Simulation summary

[optB88-vdW//rev-vdW-DF2] Mo(C6H6)2 adsorbed on Mo(110) precovered with 9.1 NH per nm², 1.75 nm² cell (remark: the same calculation in rev-vdW-DF2 missed its lab check on clean surfaces; the layer rearranges into a higher form than its reference, and a lower one may exist): energy of adsorption (negative = exothermic) = -1.13 eV, shift in adsorption energy vs. the clean surface (positive if weaker) = 0.75 eV
[RPBE//rev-vdW-DF2] EtCpH/Ru(10-11), EtCpH: 1-ethylcyclopentadiene (remark: the same calculation in rev-vdW-DF2 missed its lab check): energy of adsorption (negative = exothermic) = -0.78 eV, ΔE_form (ref. CH4(g) and H2(g)) = 7.17 eV
[r2SCAN+rVV10] SiCl4 adsorbed on Cl-terminated Si(100)-(2×1) with one Cl per dimer atom, coverage 0.85 per nm², intact (remark: not checked against measurements): adsorption energy, defined as E(adsorbate/surface) − E(surface) − E(free adsorbate) = -0.28 eV
[ωB97M-V//r2SCAN+rVV10] AlMe3 adsorbed on fluorinated α-Al2O3(0001), with 15.3 bridging F per nm², coverage 0.73 per nm², intact (remark: not checked against measurements; counts from the monomer, though the vapour can be largely dimers): adsorption energy, defined as E(adsorbate/surface) − E(surface) − E(free adsorbate) = -0.43 eV
[rev-vdW-DF2//r2SCAN+rVV10] Si2Cl6 adsorbed on the α-quartz SiO2 (0001) surface (9.7 geminal silanols nm⁻²), coverage 0.70 per nm², intact (remark: the same calculation in r2SCAN+rVV10 missed its lab check): adsorption energy, defined as E(adsorbate/surface) − E(surface) − E(free adsorbate) = -0.43 eV
[ωB97M-V//r2SCAN+rVV10] EtSH adsorbed on hydroxylated anatase TiO2(001), with 4.7 terminal OH per nm², coverage 0.78 per nm², intact (remark: not checked against measurements; the real surface's reconstruction is left out): adsorption energy, defined as E(adsorbate/surface) − E(surface) − E(free adsorbate) = -0.64 eV
[r2SCAN+rVV10] 3-hexyne adsorbed on bare θ-TaN(0001), ending in Ta, coverage 1.12 per nm², intact (remark: this method missed its lab check; the surface is metastable, as it has a lower form): adsorption energy, defined as E(adsorbate/surface) − E(surface) − E(free adsorbate) = -5.88 eV
[rev-vdW-DF2] SiI3CH2CHCH2 adsorbed at the Si-terminated (011) face of MnP-structured RhSi, with axes b < a < c (remark: this method missed its lab check): energy of adsorption (negative = exothermic) = -1.49 eV, E_f (vs. CH4(g), SiH4(g), HI(g), H2(g)) = -0.68 eV
[r2SCAN+rVV10 in VASP] HBr adsorbed on fluorinated β-Ga2O3(010), with 2.9 terminal F and 8.7 bridging F per nm², coverage 0.73 per nm², intact (remark: not checked against measurements; the surface is metastable, as it has a lower form; at best metastable, as a reacted form is lower in r2SCAN+rVV10): adsorption energy, defined as E(adsorbate/surface) − E(surface) − E(free adsorbate) = -0.74 eV
[HSE06-D3//r2SCAN+rVV10] adsorbed RuO4 on fluorinated monoclinic-phase HfO2(001) with a bridging F density of 7.6 nm⁻², coverage 0.95 per nm², intact (remark: not checked against measurements; one of several forms of this termination; the surface is metastable, as it has a lower form): adsorption energy, defined as E(adsorbate/surface) − E(surface) − E(free adsorbate) = -0.82 eV
[rev-vdW-DF2] pyrrole adsorbed on bare NiAl(110), coverage 1.08 per nm², intact (remark: the same calculation in r2SCAN+rVV10 missed its lab check): adsorption energy, defined as E(adsorbate/surface) − E(surface) − E(free adsorbate) = -0.59 eV
[RPBE-D3//r2SCAN+rVV10] ZrCp(NMe2)3 adsorbed on β-Si3N4(0001) with 6.0 NH2 and 6.0 NH per nm², coverage 0.67 per nm², intact (remark: not checked against measurements): adsorption energy, defined as E(adsorbate/surface) − E(surface) − E(free adsorbate) = -0.98 eV
[ωB97M-V//r2SCAN+rVV10] AlMe2Cl adsorbed on hydroxylated wurtzite ZnO(10-10), with 3.0 terminal OH, 3.0 bridging OH and 3.0 H2O per nm², coverage 0.75 per nm², intact (remark: not checked against measurements; counts from the monomer, though the vapour can be largely dimers; a bond of the surface opens): adsorption energy, defined as E(adsorbate/surface) − E(surface) − E(free adsorbate) = -2.05 eV
[r2SCAN+rVV10//rev-vdW-DF2] CH3CH(CH3)CH3(ads) on RuAl(100) with Al termination (remark: the same calculation in rev-vdW-DF2 missed its lab check): energy of adsorption (negative = exothermic) = -0.38 eV, ΔE_form (ref. CH4(g) and H2(g)) = 1.78 eV
[HSE06-D3//r2SCAN+rVV10] atomic H adsorbed on GaN(0001), with H on three in four of the top Ga atoms, coverage 0.95 per nm² (remark: not checked against measurements; the slab has an unscreened polarization field; at best metastable, as a reacted form is lower in r2SCAN+rVV10; a bond of the surface opens): adsorption energy, defined as E(adsorbate/surface) − E(surface) − E(free adsorbate) = -0.94 eV, adsorption energy with respect to 1/2 H2(g) = 1.32 eV
[rev-vdW-DF2] atomic O adsorbed on bare TiN(111), ending in Ti, coverage 1.08 per nm² (remark: the same calculation in r2SCAN+rVV10 missed its lab check): adsorption energy, defined as E(adsorbate/surface) − E(surface) − E(free adsorbate) = -8.75 eV, adsorption energy with respect to 1/2 O2(g) = -5.67 eV